Computed values

[r²SCAN+rVV10] (10-14) MnCl2, reaction Mn(CH3)* + Cl* + CH4(g) → Mn(CH3)2* + HCl(g) at a top Mn atom (originally bonded to 5 Cl), 1.58 nm² cell (remark: not checked against measurements; a state may be metastable): reaction energy ΔE for taking up the ligand = 2.68 eV
[r²SCAN+rVV10] HfF4(100) with one added HfF4 unit, reaction Hf* + F* + Hacac(g) → Hf(acac)* + HF(g) at the added Hf atom (originally bonded to 6 F), 1.52 nm² cell (remark: not checked against measurements): reaction energy ΔE for taking up the ligand = -1.03 eV
[rev-vdW-DF2//r²SCAN+rVV10] (100) LiF, reaction Li(CO)* + CO(g) → Li(CO)2* at a top Li atom (originally bonded to 5 F), 1.18 nm² cell (remark: not checked against measurements; a state may be metastable): reaction energy ΔE for taking up the ligand = 1.50 eV
[HSE06-D3(BJ)//r²SCAN+rVV10] (0001) LaF3, reaction La* + CH3CN(g) → La(CH3CN)* at a top La atom (originally bonded to 9 F), 1.33 nm² cell (remark: not checked against measurements): reaction energy ΔE for taking up the ligand = -0.67 eV
[HSE06-D3(BJ)//r²SCAN+rVV10] PbF2 (β polymorph), (111) surface, reaction Pb* + F* + Sn(acac)2(g) → Pb(acac)* + SnF(acac)(g) at a top Pb atom (originally bonded to 7 F), 1.35 nm² cell (remark: not checked against measurements): reaction energy ΔE for taking up the ligand = -0.14 eV
[RPBE//r²SCAN+rVV10] surface-fluorinated α-Al2O3(0001), 15.3 F nm⁻², reaction Al* + F* + SiI4(g) → AlI* + SiFI3(g) at a top Al atom (originally bonded to 3 O and 3 F), 1.37 nm² cell (remark: not checked against measurements): reaction energy ΔE for taking up the ligand = 1.61 eV
[r²SCAN+rVV10] fluorinated monoclinic HfO2(-111), with 18.3 F per nm², reaction Hf(OCH3)2* + F* + CH3OH(g) → Hf(OCH3)3* + HF(g) at a top Hf atom (originally bonded to already come out onto the surface, 6.3 Å from its site, and has 6 F), in a rebuilt form of the surface, 1.31 nm² cell (remark: not checked against measurements; includes a rearrangement of the surface; the surface has many rebuilt forms, and lower ones may exist; the surface is metastable, as it has a lower form): reaction energy ΔE for taking up the ligand = 0.21 eV
[RPBE//r²SCAN+rVV10] β-ZrF4(100), reaction ZrBr2* + F* + SiBr4(g) → ZrBr3* + SiFBr3(g) at a top Zr atom (originally bonded to 6 F), 1.54 nm² cell (remark: not checked against measurements; a state may be metastable): reaction energy ΔE for taking up the ligand = 0.45 eV